Calculated properties

Within MACE-MPA-0 (machine-learned potential), pyrochlore cadmium niobate is found to have a bulk modulus K of 152 GPa.
GeW2 (I4/mmm, no. 139) was studied in DFT (PBE), where its bulk modulus K equals 229 GPa.